Computed values

Within PBEsol ΔSCF on r²SCAN+rVV10 geometries, a C atom (bonded to 3 H and C; one of 3 alike) of intact adsorbed NEt3 on Ru(0001), with a quarter layer of O in hcp hollows (2×2) (coverage 0.99 per nm²) (remark: its lab check passed, but had no case like this; the hole is probably overscreened in this small cell) is found to have a core-level C 1s binding energy (from the Fermi level, calibrated to one measured line) of 284.96 eV. A C atom (in a molecule with no bond to the surface; bonded to 3 H and N; one of 6 alike) of intact adsorbed HfCp(NMe2)3 on α-cristobalite SiO2(101) with 4.9 single silanols per nm² (coverage 0.61 per nm²) was studied in HSE06 ΔSCF on r²SCAN+rVV10 geometries (remark: its lab check passed, but had no case like this), where its core-level C 1s binding energy (from the vacuum level of the adsorbate-free surface, calibrated to one measured line) equals 291.35 eV. A C atom (bonded to 3 H and Al) of intact adsorbed AlMe2Cl on bare monoclinic HfO2(-111) (coverage 0.76 per nm²) was studied in r²SCAN ΔSCF on r²SCAN+rVV10 geometries (remark: its lab check passed, but had no case like this), where its core-level C 1s binding energy (from the vacuum level of the adsorbate-free surface, calibrated to one measured line) equals 288.46 eV. A C atom (in CH3Al; bonded to 3 H and Al) of the adsorbed product of the step AlMe2* → AlMe* + Me* (earlier: AlMe3 monomer dissociates at its bond to Me) on pristine Mo(110) (adsorbed at a surface density of 0.89 × 10¹⁴ per cm²) was studied in r²SCAN ΔSCF on r²SCAN+rVV10 geometries (remark: its lab check passed, but had no case like this; the product may have lower forms; a charge-transfer final state, so the main line may lie higher), where its core-level C 1s binding energy (from the Fermi level, calibrated to one measured line) equals 283.54 eV. Within PBEsol ΔSCF on r²SCAN+rVV10 geometries, a C atom (bonded to 3 H and C) of intact adsorbed BuSH on clean Si(100)-p(2×2) with buckled dimers (adsorbed at a surface density of 0.85 × 10¹⁴ per cm²) (remark: its lab check passed, but had no case like this) is found to have a core-level C 1s binding energy (from the vacuum level of the adsorbate-free surface, calibrated to one measured line) of 289.69 eV. A C atom (bonded to 3 H and C; one of 3 alike) of intact adsorbed dicobalt hexacarbonyl tert-butylacetylene on O-covered Ir(111) (0.25 ML, fcc sites, 2×2) (adsorbed at a surface density of 0.98 × 10¹⁴ per cm²) was studied in PBEsol ΔSCF on r²SCAN+rVV10 geometries (remark: its lab check passed, but had no case like this; at best metastable, as a reacted form is lower), where its core-level C 1s binding energy (from the Fermi level, calibrated to one measured line) equals 283.89 eV. Within PBEsol ΔSCF on r²SCAN+rVV10 geometries, a C atom (bonded to 3 H and C; C-C 1.48 Å) of intact adsorbed acetylacetone (enol) on clean α-Al2O3(0001) (adsorbed at a surface density of 0.73 × 10¹⁴ per cm²) (remark: at best metastable, as a reacted form is lower) is found to have a core-level C 1s binding energy (from the vacuum level of the adsorbate-free surface, calibrated to one measured line) of 290.59 eV.